DFT results

r2SCAN meta-GGA run on Ga4Al3P6As (R3m) finished: a-axis length = 3.881 Å, c lattice constant = 66.55 Å, crystallographic density Dx = 3.561 g/cc, average distance from each atom to its closest neighbor = 2.368 Å, shortest center-to-vertex distance in the As coordination polyhedron = 2.406 Å, distance from As to its farthest first-shell neighbor = 2.449 Å